Simulation summary

| Compound | Symmetry | System | Theory | Net magnetic moment [μB per atom] |
|---|---|---|---|---|
| monoclinic FeCoB₂ | P2₁/m | +3% uniaxial strain along [001] | DFT (PBE) | 0.28 |
| cubic LaMnO₃ | Pm3̄m | at 2 GPa | DFT (PBE) | 0.72 |
| tetragonal FeCo₂Ni₂ | I4/mmm | - | DFT (PBE) | 1.43 |
| orthorhombic Eu₂Sc₂O₅ | Ima2 | - | PBE+U | 1.56 |